HSEsol gives MoHg2Se2 (P-3m1) a calculated band gap of 0.0 eV.
r²SCAN+U predicts that Mn3B2F12 (C2) has a calculated band gap of 4.6 eV.
HSE gives La5OsS3Cl (R3m) a calculated band gap of 0.0 eV.
r²SCAN predicts that Eu3S2F4 (I4/mmm) has a calculated band gap of 0.0 eV.
r²SCAN+rVV10 gives ScBiO2Br2 (P4mm) a calculated band gap of 3.3 eV.
HSE gives LuLiO2 (I41/amd) a calculated band gap of 5.9 eV.
HSE gives YLiSe2 (R-3m) a calculated band gap of 2.3 eV.
r²SCAN gives Li2BaO3 (P4/mmm) a calculated band gap of 3.1 eV.
r²SCAN predicts that Ti8H7 (Fm-3m) has a calculated band gap of 0.0 eV.
HSEsol predicts that CuLuS2 (P63mc) has a calculated band gap of 2.3 eV.
r²SCAN+rVV10 gives SnGa2Ge2Te3 (R3m) a calculated band gap of 0.1 eV.
HSE predicts that PdTl2I4 (P21/c) has a calculated band gap of 1.5 eV.